formula  system  theory  remark  result
Al3Si on a-Al2O3  -  r2SCAN with HSE06 band edges  a learned potential made the glass; doubtful  Schottky barrier height for holes 4.745 eV
ScAg contact on AlGaN2(000-1)  -  DFT (r2SCAN)  -  energy per unit interface area -0.35 J/m^2
film of Tl(0001) on BaWO4(101)  -  r2SCAN+rVV10  -  interfacial separation 2.92 Å
monoclinic Bi2Se3O10(11-1) deposited on trigonal Te(10-10)  -  r2SCAN+rVV10 with HSE06 band edges  -  valence band lineup (film measured from the substrate) -3.16 eV
tetragonal CdZnTe2(100) [zincblende (110)] deposited on hexagonal BaAgSb(10-10)  -  r2SCAN+rVV10 with HSE06 band edges  -  valence band lineup (film measured from the substrate) -1.25 eV; conduction band lineup (film measured from the substrate) -0.07 eV
tetragonal Si3Ge(210) [diamond structure (310)] on a tetragonal CdGeAs2(110) substrate  -  r2SCAN+rVV10  -  separation work 1.77 J/m^2; shortest interatomic distance across the interface 2.34 Å; dipole-induced potential shift at the interface 0.24 eV
largely disordered Y on amorphous HfSiO4 with 7 O/nm² between them  -  r2SCAN with HSE06 band edges  a learned potential made the glass; doubtful  Schottky barrier height for holes 4.995 eV
rhombohedral BaTiO3(11-20) deposited on cubic CeO2(110)  -  r2SCAN+rVV10 with HSE06 band edges  -  valence band lineup (film measured from the substrate) -0.01 eV; conduction band lineup (film measured from the substrate) 0.18 eV
NiSi(100)/Si(111) junction with Pt replacing Ni at the interface  1.3×10¹⁴ per cm²  hybrid DFT (HSE06)  the contact is strongly strained; an idealized interface; the same calculation in r2SCAN failed its lab check  E(Ni site, 1st atomic layer of NiSi) − E(main interface site) 0.00 eV; energy difference ΔE (Ni site in the bulk-like region of NiSi minus main interfacial site) 0.62 eV
cubic ZrO2(111) (distorted by relaxation) on a graphene substrate  -  r2SCAN+rVV10  it rests on a soft mode; this method missed its lab check  static relative permittivity of the film normal to the interface 35.7
MoS2/HfSeS vdW heterojunction  -  r2SCAN+rVV10 with HSE06 band edges  -  conduction band lineup (top layer measured from the bottom layer) 0.553 eV
hexagonal ZnO(11-20) on a tetragonal TmOI(001) substrate  -  r2SCAN+rVV10  -  separation work 0.47 J/m^2; shortest interatomic distance across the interface 3.01 Å; dipole-induced potential shift at the interface 0.98 eV
film of Tl(0001) on α-cristobalite-structured SiO2(001)  -  r2SCAN+rVV10  -  interfacial separation 1.26 Å
tetragonal Ba2ZrO4(001) contacted by cubic ScSb(100)  -  r2SCAN+rVV10 with HSE06 band edges  this method failed a lab check: a barrier's change between two metals on one substrate  Schottky barrier height for electrons 0.29 eV; Schottky barrier height for holes 4.32 eV
Al0.4375Ga0.5625N/Al0.6875Ga0.3125N heterostructure, coherently strained to (0001)-oriented GaN  -  HSE06+SOC  this method failed a lab check: barrier for holes  valence band lineup (first layer measured from the second layer) 0.125 eV
Fd-3m Ge(111) on Pnma Sr2Si(100)  -  r2SCAN+rVV10  -  separation work 1.68 J/m^2; shortest interatomic distance across the interface 2.70 Å; dipole-induced potential shift at the interface 2.87 eV
monoclinic HfZrO4(001) on a cubic TaC(100) substrate  -  r2SCAN+rVV10  an idealized interface; this method failed its lab check  inverse interface capacitance (electronic and ionic response) 0.1 m²/F; relaxed-ion interfacial contribution to the equivalent oxide thickness 0.0 Å
TiSi(111)/Si(001) junction with Pt replacing Ti at the interface  1.12×10¹⁴ per cm²  DFT (r2SCAN)  another sort of site lies lower; a nearly equal site gives another shift; an idealized interface; this method failed its lab check  n-type Schottky barrier ΦBn 0.33 eV; barrier height for hole injection from the contact 0.45 eV
Ge/Si0.25Ge0.75 on Ge(001)  -  HSE06+SOC  -  conduction band lineup (second layer measured from the first layer) -0.078 eV; valence band lineup (first layer measured from the second layer) 0.150 eV; calculated bandgap of the first layer 0.716 eV; calculated bandgap of the second layer 0.788 eV
V(110) on ThO2(110) (fluorite structure)  -  r2SCAN+rVV10  -  interfacial separation 1.44 Å
P6/mmm BaAg5(10-10) on C2/m Al2O3(100)  -  r2SCAN+rVV10 with HSE06 band edges  this method failed a lab check: a barrier's change between two metals on one substrate  Schottky barrier height for electrons 1.72 eV; Schottky barrier height for holes 4.92 eV
P-6m2 MoP(10-11) on P-3m1 La2O3(01-11)  -  r2SCAN+rVV10 with HSE06 band edges  this method failed a lab check: a barrier's change between two metals on one substrate  Schottky barrier height for electrons 2.01 eV; Schottky barrier height for holes 3.26 eV
chalcopyrite CuInTe2(110) deposited on rhombohedral RbPrSe2(10-14)  -  r2SCAN+rVV10 with HSE06 band edges  4f levels left out  valence band lineup (film measured from the substrate) 1.24 eV; conduction band lineup (film measured from the substrate) -0.44 eV
cubic Sc3InN(100) on a cubic CaS(100) substrate  -  r2SCAN+rVV10  -  shortest interatomic distance across the interface 2.82 Å; dipole-induced potential shift at the interface 1.30 eV
cubic CdS(110) on a tetragonal InGaAs2(100) [zincblende (110)] substrate, lattice match 3  -  r2SCAN+rVV10  -  separation work 0.55 J/m^2; shortest interatomic distance across the interface 2.32 Å; dipole-induced energy shift at the interface -0.06 eV
orthorhombic Li2PdO2(011) deposited on 4H SiC(10-10)  -  r2SCAN+rVV10 with HSE06 band edges  -  valence band lineup (film measured from the substrate) -1.09 eV; conduction band lineup (film measured from the substrate) -0.99 eV
ferroelectric orthorhombic HfO2(100) deposited on rhombohedral Fe2O3(10-11)  -  r2SCAN+rVV10 with HSE06 band edges  -  valence band lineup (film measured from the substrate) -0.66 eV; conduction band lineup (film measured from the substrate) 1.93 eV
orthorhombic GeS(001) on a monoclinic InNbO4(010) substrate  -  r2SCAN+rVV10  -  separation work 0.48 J/m^2; shortest interatomic distance across the interface 1.97 Å; dipole-induced potential shift at the interface 0.08 eV
monoclinic As2Te3(100) deposited on cubic Ge(100)  -  r2SCAN+rVV10 with HSE06 band edges  -  valence band lineup (film measured from the substrate) -0.50 eV; conduction band lineup (film measured from the substrate) -0.51 eV
cubic MnS(100) on a cubic SrTe(100) substrate  -  r2SCAN+rVV10  -  separation work 0.49 J/m^2; shortest interatomic distance across the interface 3.01 Å; dipole-induced potential shift at the interface 0.43 eV
δ-Ni2Si(001) on a cubic FeSi(110) substrate  -  r2SCAN+rVV10  -  shortest interatomic distance across the interface 2.18 Å; dipole-induced potential shift at the interface -0.76 eV
tetragonal W5Si3(110) on a TiO2(100) (P42/mnm) substrate  -  r2SCAN+rVV10  -  shortest interatomic distance across the interface 1.95 Å; dipole-induced potential shift at the interface -0.80 eV